Relaxed structures from a DFT study of Al(C2H5)Cl adsorbed on Al/Cu-terminated η2-CuAl(001) (axes b < c < a)

They can include metastable forms and reference structures, such as a clean host or a free molecule. Learned potentials proposed many of the starting structures, and made any amorphous part.

A slab (Al61C2ClCu55H5), relaxed in rev-vdW-DF2 with the first 80 atoms held:
124
Lattice="11.861 0 0 -5.7262 10.3872 0 0 0 30" pbc="T T F"
Al 3.222 1.439 6
Cu 5.719 1.651 6.026
Al -0.295 3.516 6
Cu 2.202 3.728 6.026
Al 8.048 5.594 6
Cu -1.315 5.806 6.026
Al 4.531 7.671 6
Cu 7.028 7.883 6.026
Al 1.013 9.749 6
Cu 3.511 9.961 6.026
Al 8.217 1.863 6.053
Al 4.699 3.94 6.053
Al 1.182 6.018 6.053
Al -2.335 8.095 6.053
Al 6.008 10.173 6.053
Cu 1.074 1.818 7.314
Cu 9.417 3.895 7.314
Cu 5.9 5.973 7.314
Cu 2.382 8.05 7.314
Cu -1.135 10.128 7.314
Cu 10.333 1.429 7.399
Cu 6.815 3.507 7.399
Cu 3.298 5.584 7.399
Cu -0.219 7.662 7.399
Cu -3.737 9.739 7.399
Al 5.745 1.694 8.638
Al 2.228 3.772 8.638
Al -1.29 5.849 8.638
Al 7.054 7.926 8.638
Al 3.536 10.004 8.638
Al 2.954 0.985 8.86
Al -0.563 3.063 8.86
Al 7.78 5.14 8.86
Al 4.263 7.217 8.86
Al 0.745 9.295 8.86
Al 0.163 0.276 9.083
Al 8.507 2.353 9.083
Al 4.989 4.431 9.083
Al 1.472 6.508 9.083
Al -2.046 8.586 9.083
Cu 7.436 0.541 10.321
Cu 3.919 2.618 10.321
Cu 0.401 4.696 10.321
Cu -3.116 6.773 10.321
Cu 5.227 8.851 10.321
Cu 4.834 0.152 10.406
Cu 1.317 2.229 10.406
Cu -2.201 4.307 10.406
Cu 6.143 6.384 10.406
Cu 2.625 8.462 10.406
Al 9.552 0.107 11.668
Cu 0.189 0.319 11.694
Al 2.686 0.531 11.72
Al 6.035 2.185 11.668
Cu 8.532 2.397 11.694
Al -0.832 2.608 11.72
Al 2.517 4.262 11.668
Cu 5.015 4.474 11.694
Al 7.512 4.686 11.72
Al -1 6.34 11.668
Cu 1.497 6.551 11.694
Al 3.995 6.763 11.72
Al -4.518 8.417 11.668
Cu -2.02 8.629 11.694
Al 0.477 8.841 11.72
Cu 7.404 0.486 12.982
Cu 3.886 2.564 12.982
Cu 0.369 4.641 12.982
Cu -3.148 6.718 12.982
Cu 5.195 8.796 12.982
Cu 4.802 0.097 13.067
Cu 1.284 2.175 13.067
Cu -2.233 4.252 13.067
Cu 6.111 6.33 13.067
Cu 2.593 8.407 13.067
Al 0.214 0.362 14.305
Al 8.557 2.44 14.305
Al 5.04 4.517 14.305
Al 1.523 6.595 14.305
Al -1.995 8.672 14.305
Al 5.781 1.755 14.536
Al 2.262 3.84 14.526
Al 3.58 10.066 14.527
Al -1.262 5.877 14.59
Al 7.065 7.964 14.59
Al 2.982 1.031 14.741
Al -0.51 3.084 14.738
Al 4.257 7.274 14.739
Al 0.772 9.341 14.741
Al 7.808 5.188 14.756
Cu 10.257 1.282 16.062
Cu 6.733 3.366 16.083
Cu 3.206 5.447 16.062
Cu -2.859 7.209 16.09
Cu -0.325 7.549 16.074
Cu -3.784 9.592 16.074
Cu 7.698 0.986 16.166
Cu 4.182 3.063 16.165
Cu 0.656 5.141 16.183
Cu 5.496 9.288 16.186
Al 0.597 0.979 17.12
Al 8.954 3.092 17.111
Al 5.419 5.178 17.11
Al 1.879 7.227 17.12
Cu 3.049 1.143 17.231
Cu -0.465 3.211 17.234
Cu 7.882 5.314 17.236
Cu 4.346 7.375 17.235
Cu 0.838 9.454 17.232
Al 5.495 1.27 17.281
Al 2.001 3.389 17.303
Al 3.311 9.62 17.303
Al -1.662 9.235 17.386
Al -1.446 5.5 17.486
Al 6.826 7.616 17.486
Al -3.17 6.662 19.224
Cl -2.016 8.65 19.627
H 8.249 3.826 20.54
H 6.662 4.609 20.49
C 7.621 4.587 21.033
C 8.3 5.962 21.04
H -2.607 5.922 21.595
H 7.671 6.704 21.56
H 7.411 4.226 22.052

A slab (Al61C2ClCu55H5), relaxed in rev-vdW-DF2 with the first 80 atoms held:
124
Lattice="11.861 0 0 -5.7262 10.3872 0 0 0 30" pbc="T T F"
Al 3.222 1.439 6
Cu 5.719 1.651 6.026
Al -0.295 3.516 6
Cu 2.202 3.728 6.026
Al 8.048 5.594 6
Cu -1.315 5.806 6.026
Al 4.531 7.671 6
Cu 7.028 7.883 6.026
Al 1.013 9.749 6
Cu 3.511 9.961 6.026
Al 8.217 1.863 6.053
Al 4.699 3.94 6.053
Al 1.182 6.018 6.053
Al -2.335 8.095 6.053
Al 6.008 10.173 6.053
Cu 1.074 1.818 7.314
Cu 9.417 3.895 7.314
Cu 5.9 5.973 7.314
Cu 2.382 8.05 7.314
Cu -1.135 10.128 7.314
Cu 10.333 1.429 7.399
Cu 6.815 3.507 7.399
Cu 3.298 5.584 7.399
Cu -0.219 7.662 7.399
Cu -3.737 9.739 7.399
Al 5.745 1.694 8.638
Al 2.228 3.772 8.638
Al -1.29 5.849 8.638
Al 7.054 7.926 8.638
Al 3.536 10.004 8.638
Al 2.954 0.985 8.86
Al -0.563 3.063 8.86
Al 7.78 5.14 8.86
Al 4.263 7.217 8.86
Al 0.745 9.295 8.86
Al 0.163 0.276 9.083
Al 8.507 2.353 9.083
Al 4.989 4.431 9.083
Al 1.472 6.508 9.083
Al -2.046 8.586 9.083
Cu 7.436 0.541 10.321
Cu 3.919 2.618 10.321
Cu 0.401 4.696 10.321
Cu -3.116 6.773 10.321
Cu 5.227 8.851 10.321
Cu 4.834 0.152 10.406
Cu 1.317 2.229 10.406
Cu -2.201 4.307 10.406
Cu 6.143 6.384 10.406
Cu 2.625 8.462 10.406
Al 9.552 0.107 11.668
Cu 0.189 0.319 11.694
Al 2.686 0.531 11.72
Al 6.035 2.185 11.668
Cu 8.532 2.397 11.694
Al -0.832 2.608 11.72
Al 2.517 4.262 11.668
Cu 5.015 4.474 11.694
Al 7.512 4.686 11.72
Al -1 6.34 11.668
Cu 1.497 6.551 11.694
Al 3.995 6.763 11.72
Al -4.518 8.417 11.668
Cu -2.02 8.629 11.694
Al 0.477 8.841 11.72
Cu 7.404 0.486 12.982
Cu 3.886 2.564 12.982
Cu 0.369 4.641 12.982
Cu -3.148 6.718 12.982
Cu 5.195 8.796 12.982
Cu 4.802 0.097 13.067
Cu 1.284 2.175 13.067
Cu -2.233 4.252 13.067
Cu 6.111 6.33 13.067
Cu 2.593 8.407 13.067
Al 0.214 0.362 14.305
Al 8.557 2.44 14.305
Al 5.04 4.517 14.305
Al 1.523 6.595 14.305
Al -1.995 8.672 14.305
Al -1.246 5.912 14.527
Al 7.09 7.988 14.536
Al 3.57 10.072 14.526
Al 5.773 1.722 14.59
Al 2.239 3.809 14.59
Al -0.569 3.12 14.738
Al 7.807 5.187 14.741
Al 4.29 7.263 14.741
Al 0.798 9.317 14.738
Al 2.982 1.033 14.755
Cu 10.241 1.292 16.062
Cu 4.176 3.054 16.09
Cu 6.71 3.394 16.074
Cu 3.251 5.437 16.074
Cu -0.295 7.515 16.063
Cu -3.819 9.598 16.083
Cu 7.691 0.986 16.184
Cu 0.67 5.133 16.186
Cu -2.854 7.218 16.166
Cu 5.491 9.295 16.165
Al 0.593 1.024 17.11
Al 8.914 3.072 17.12
Al 1.905 7.212 17.12
Al -1.598 9.324 17.111
Cu 3.056 1.159 17.235
Cu -0.48 3.22 17.235
Cu 7.873 5.299 17.232
Cu 4.357 7.376 17.231
Cu 0.844 9.443 17.235
Al -1.516 5.465 17.303
Al 6.804 7.502 17.281
Al 3.31 9.621 17.303
Al 5.373 5.08 17.386
Al 5.588 1.345 17.484
Al 2 3.462 17.487
Al 3.864 2.509 19.224
Cl 5.02 4.494 19.627
H 1.86 0.428 20.483
H -2.27 10.053 20.534
C 2.818 0.418 21.027
C 3.481 1.801 21.038
H 4.434 1.772 21.593
H 2.842 2.535 21.559
H 2.611 0.052 22.046

A slab (Al61C2ClCu55H5), relaxed in rev-vdW-DF2 with the first 80 atoms held:
124
Lattice="11.861 0 0 -5.7262 10.3872 0 0 0 30" pbc="T T F"
Al 3.222 1.439 6
Cu 5.719 1.651 6.026
Al -0.295 3.516 6
Cu 2.202 3.728 6.026
Al 8.048 5.594 6
Cu -1.315 5.806 6.026
Al 4.531 7.671 6
Cu 7.028 7.883 6.026
Al 1.013 9.749 6
Cu 3.511 9.961 6.026
Al 8.217 1.863 6.053
Al 4.699 3.94 6.053
Al 1.182 6.018 6.053
Al -2.335 8.095 6.053
Al 6.008 10.173 6.053
Cu 1.074 1.818 7.314
Cu 9.417 3.895 7.314
Cu 5.9 5.973 7.314
Cu 2.382 8.05 7.314
Cu -1.135 10.128 7.314
Cu 10.333 1.429 7.399
Cu 6.815 3.507 7.399
Cu 3.298 5.584 7.399
Cu -0.219 7.662 7.399
Cu -3.737 9.739 7.399
Al 5.745 1.694 8.638
Al 2.228 3.772 8.638
Al -1.29 5.849 8.638
Al 7.054 7.926 8.638
Al 3.536 10.004 8.638
Al 2.954 0.985 8.86
Al -0.563 3.063 8.86
Al 7.78 5.14 8.86
Al 4.263 7.217 8.86
Al 0.745 9.295 8.86
Al 0.163 0.276 9.083
Al 8.507 2.353 9.083
Al 4.989 4.431 9.083
Al 1.472 6.508 9.083
Al -2.046 8.586 9.083
Cu 7.436 0.541 10.321
Cu 3.919 2.618 10.321
Cu 0.401 4.696 10.321
Cu -3.116 6.773 10.321
Cu 5.227 8.851 10.321
Cu 4.834 0.152 10.406
Cu 1.317 2.229 10.406
Cu -2.201 4.307 10.406
Cu 6.143 6.384 10.406
Cu 2.625 8.462 10.406
Al 9.552 0.107 11.668
Cu 0.189 0.319 11.694
Al 2.686 0.531 11.72
Al 6.035 2.185 11.668
Cu 8.532 2.397 11.694
Al -0.832 2.608 11.72
Al 2.517 4.262 11.668
Cu 5.015 4.474 11.694
Al 7.512 4.686 11.72
Al -1 6.34 11.668
Cu 1.497 6.551 11.694
Al 3.995 6.763 11.72
Al -4.518 8.417 11.668
Cu -2.02 8.629 11.694
Al 0.477 8.841 11.72
Cu 7.404 0.486 12.982
Cu 3.886 2.564 12.982
Cu 0.369 4.641 12.982
Cu -3.148 6.718 12.982
Cu 5.195 8.796 12.982
Cu 4.802 0.097 13.067
Cu 1.284 2.175 13.067
Cu -2.233 4.252 13.067
Cu 6.111 6.33 13.067
Cu 2.593 8.407 13.067
Al 0.214 0.362 14.305
Al 8.557 2.44 14.305
Al 5.04 4.517 14.305
Al 1.523 6.595 14.305
Al -1.995 8.672 14.305
Al 5.778 1.759 14.531
Al 2.275 3.837 14.529
Al 7.088 7.991 14.53
Al 3.578 10.066 14.53
Al -1.281 5.87 14.629
Al -0.514 3.076 14.733
Al 7.77 5.19 14.732
Al 4.293 7.265 14.736
Al 2.982 1.046 14.751
Al 0.773 9.342 14.772
Cu 10.245 1.283 16.073
Cu 6.736 3.357 16.066
Cu 0.655 5.114 16.116
Cu 3.211 5.462 16.065
Cu -2.85 7.209 16.15
Cu -3.821 9.61 16.059
Cu 7.69 0.957 16.18
Cu 4.178 3.074 16.17
Cu -0.256 7.502 16.155
Cu 5.497 9.296 16.166
Al -1.605 9.41 17.018
Al 0.592 1.001 17.121
Al 8.941 3.082 17.123
Al 5.415 5.149 17.114
Cu -0.465 3.208 17.226
Cu 7.867 5.294 17.219
Cu 4.403 7.376 17.226
Cu 3.04 1.19 17.255
Al 5.532 1.338 17.328
Al 1.998 3.434 17.332
Al 6.861 7.554 17.323
Cu 0.835 9.425 17.309
Al 3.298 9.573 17.289
Al 1.962 7.138 17.378
Al -1.508 5.451 17.534
Al -0.531 7.423 18.844
Cl 1.524 6.662 19.656
H -2.306 8.986 19.882
C -1.392 8.507 20.28
H -0.154 10.312 20.258
H -1.751 7.755 21.008
C -0.497 9.542 20.968
H 0.404 9.078 21.398
H -1.026 10.059 21.785

A slab (Al61C2ClCu55H5), relaxed in rev-vdW-DF2 with the first 80 atoms held:
124
Lattice="11.861 0 0 -5.7262 10.3872 0 0 0 30" pbc="T T F"
Al 3.222 1.439 6
Cu 5.719 1.651 6.026
Al -0.295 3.516 6
Cu 2.202 3.728 6.026
Al 8.048 5.594 6
Cu -1.315 5.806 6.026
Al 4.531 7.671 6
Cu 7.028 7.883 6.026
Al 1.013 9.749 6
Cu 3.511 9.961 6.026
Al 8.217 1.863 6.053
Al 4.699 3.94 6.053
Al 1.182 6.018 6.053
Al -2.335 8.095 6.053
Al 6.008 10.173 6.053
Cu 1.074 1.818 7.314
Cu 9.417 3.895 7.314
Cu 5.9 5.973 7.314
Cu 2.382 8.05 7.314
Cu -1.135 10.128 7.314
Cu 10.333 1.429 7.399
Cu 6.815 3.507 7.399
Cu 3.298 5.584 7.399
Cu -0.219 7.662 7.399
Cu -3.737 9.739 7.399
Al 5.745 1.694 8.638
Al 2.228 3.772 8.638
Al -1.29 5.849 8.638
Al 7.054 7.926 8.638
Al 3.536 10.004 8.638
Al 2.954 0.985 8.86
Al -0.563 3.063 8.86
Al 7.78 5.14 8.86
Al 4.263 7.217 8.86
Al 0.745 9.295 8.86
Al 0.163 0.276 9.083
Al 8.507 2.353 9.083
Al 4.989 4.431 9.083
Al 1.472 6.508 9.083
Al -2.046 8.586 9.083
Cu 7.436 0.541 10.321
Cu 3.919 2.618 10.321
Cu 0.401 4.696 10.321
Cu -3.116 6.773 10.321
Cu 5.227 8.851 10.321
Cu 4.834 0.152 10.406
Cu 1.317 2.229 10.406
Cu -2.201 4.307 10.406
Cu 6.143 6.384 10.406
Cu 2.625 8.462 10.406
Al 9.552 0.107 11.668
Cu 0.189 0.319 11.694
Al 2.686 0.531 11.72
Al 6.035 2.185 11.668
Cu 8.532 2.397 11.694
Al -0.832 2.608 11.72
Al 2.517 4.262 11.668
Cu 5.015 4.474 11.694
Al 7.512 4.686 11.72
Al -1 6.34 11.668
Cu 1.497 6.551 11.694
Al 3.995 6.763 11.72
Al -4.518 8.417 11.668
Cu -2.02 8.629 11.694
Al 0.477 8.841 11.72
Cu 7.404 0.486 12.982
Cu 3.886 2.564 12.982
Cu 0.369 4.641 12.982
Cu -3.148 6.718 12.982
Cu 5.195 8.796 12.982
Cu 4.802 0.097 13.067
Cu 1.284 2.175 13.067
Cu -2.233 4.252 13.067
Cu 6.111 6.33 13.067
Cu 2.593 8.407 13.067
Al 0.214 0.362 14.305
Al 8.557 2.44 14.305
Al 5.04 4.517 14.305
Al 1.523 6.595 14.305
Al -1.995 8.672 14.305
Al 5.781 1.755 14.536
Al 2.261 3.84 14.527
Al 3.58 10.067 14.526
Al -1.262 5.877 14.591
Al 7.065 7.964 14.59
Al 2.982 1.031 14.741
Al -0.51 3.085 14.738
Al 4.256 7.274 14.738
Al 0.772 9.341 14.741
Al 7.808 5.188 14.756
Cu 10.257 1.282 16.062
Cu 6.732 3.366 16.083
Cu 3.206 5.447 16.062
Cu -2.859 7.209 16.09
Cu -0.326 7.549 16.074
Cu -3.784 9.592 16.074
Cu 7.698 0.986 16.165
Cu 4.182 3.063 16.166
Cu 0.654 5.142 16.186
Cu 5.494 9.289 16.184
Al 0.596 0.979 17.12
Al 8.954 3.091 17.11
Al 5.42 5.179 17.111
Al 1.878 7.227 17.12
Cu 3.048 1.143 17.232
Cu -0.466 3.211 17.235
Cu 7.883 5.313 17.236
Cu 4.345 7.375 17.235
Cu 0.838 9.454 17.231
Al 5.494 1.27 17.281
Al 2 3.389 17.303
Al 3.31 9.621 17.303
Al -1.662 9.235 17.387
Al -1.45 5.5 17.488
Al 6.824 7.62 17.484
Al -3.185 6.671 19.225
Cl -2.008 8.645 19.628
H 7.907 3.893 20.508
H 6.433 4.873 20.528
C 7.399 4.717 21.035
C 8.248 5.994 21.041
H -2.661 5.826 21.572
H 7.73 6.803 21.585
H 7.179 4.364 22.055

A slab (Al61C2ClCu55H5), relaxed in rev-vdW-DF2 with the first 80 atoms held:
124
Lattice="11.861 0 0 -5.7262 10.3872 0 0 0 30" pbc="T T F"
Al 3.222 1.439 6
Cu 5.719 1.651 6.026
Al -0.295 3.516 6
Cu 2.202 3.728 6.026
Al 8.048 5.594 6
Cu -1.315 5.806 6.026
Al 4.531 7.671 6
Cu 7.028 7.883 6.026
Al 1.013 9.749 6
Cu 3.511 9.961 6.026
Al 8.217 1.863 6.053
Al 4.699 3.94 6.053
Al 1.182 6.018 6.053
Al -2.335 8.095 6.053
Al 6.008 10.173 6.053
Cu 1.074 1.818 7.314
Cu 9.417 3.895 7.314
Cu 5.9 5.973 7.314
Cu 2.382 8.05 7.314
Cu -1.135 10.128 7.314
Cu 10.333 1.429 7.399
Cu 6.815 3.507 7.399
Cu 3.298 5.584 7.399
Cu -0.219 7.662 7.399
Cu -3.737 9.739 7.399
Al 5.745 1.694 8.638
Al 2.228 3.772 8.638
Al -1.29 5.849 8.638
Al 7.054 7.926 8.638
Al 3.536 10.004 8.638
Al 2.954 0.985 8.86
Al -0.563 3.063 8.86
Al 7.78 5.14 8.86
Al 4.263 7.217 8.86
Al 0.745 9.295 8.86
Al 0.163 0.276 9.083
Al 8.507 2.353 9.083
Al 4.989 4.431 9.083
Al 1.472 6.508 9.083
Al -2.046 8.586 9.083
Cu 7.436 0.541 10.321
Cu 3.919 2.618 10.321
Cu 0.401 4.696 10.321
Cu -3.116 6.773 10.321
Cu 5.227 8.851 10.321
Cu 4.834 0.152 10.406
Cu 1.317 2.229 10.406
Cu -2.201 4.307 10.406
Cu 6.143 6.384 10.406
Cu 2.625 8.462 10.406
Al 9.552 0.107 11.668
Cu 0.189 0.319 11.694
Al 2.686 0.531 11.72
Al 6.035 2.185 11.668
Cu 8.532 2.397 11.694
Al -0.832 2.608 11.72
Al 2.517 4.262 11.668
Cu 5.015 4.474 11.694
Al 7.512 4.686 11.72
Al -1 6.34 11.668
Cu 1.497 6.551 11.694
Al 3.995 6.763 11.72
Al -4.518 8.417 11.668
Cu -2.02 8.629 11.694
Al 0.477 8.841 11.72
Cu 7.404 0.486 12.982
Cu 3.886 2.564 12.982
Cu 0.369 4.641 12.982
Cu -3.148 6.718 12.982
Cu 5.195 8.796 12.982
Cu 4.802 0.097 13.067
Cu 1.284 2.175 13.067
Cu -2.233 4.252 13.067
Cu 6.111 6.33 13.067
Cu 2.593 8.407 13.067
Al 0.214 0.362 14.305
Al 8.557 2.44 14.305
Al 5.04 4.517 14.305
Al 1.523 6.595 14.305
Al -1.995 8.672 14.305
Al 5.781 1.756 14.535
Al 2.261 3.84 14.527
Al 3.58 10.067 14.525
Al -1.261 5.881 14.583
Al 7.062 7.96 14.596
Al 2.982 1.03 14.741
Al -0.513 3.087 14.739
Al 4.253 7.275 14.736
Al 0.772 9.341 14.739
Al 7.814 5.185 14.757
Cu 10.258 1.283 16.061
Cu 6.732 3.366 16.084
Cu 3.205 5.447 16.062
Cu -2.862 7.208 16.091
Cu -0.324 7.549 16.07
Cu -3.784 9.591 16.076
Cu 7.698 0.985 16.162
Cu 4.182 3.063 16.166
Cu 0.654 5.141 16.185
Cu 5.494 9.289 16.184
Al 0.596 0.98 17.121
Al 8.952 3.085 17.113
Al 5.422 5.185 17.108
Al 1.877 7.226 17.122
Cu 3.048 1.143 17.232
Cu -0.466 3.212 17.237
Cu 7.885 5.309 17.241
Cu 4.343 7.376 17.232
Cu 0.839 9.453 17.229
Al 5.494 1.268 17.278
Al 2.001 3.389 17.303
Al 3.31 9.621 17.302
Al -1.66 9.233 17.385
Al -1.459 5.5 17.464
Al 6.817 7.633 17.508
Al -3.216 6.688 19.224
Cl -1.973 8.628 19.621
H -1.671 4.621 21.038
H 7.687 5.101 20.95
C 8.423 5.92 21.037
C -2.132 5.406 21.659
H 7.959 6.686 21.682
H -1.389 6.212 21.765
H -2.294 4.979 22.661
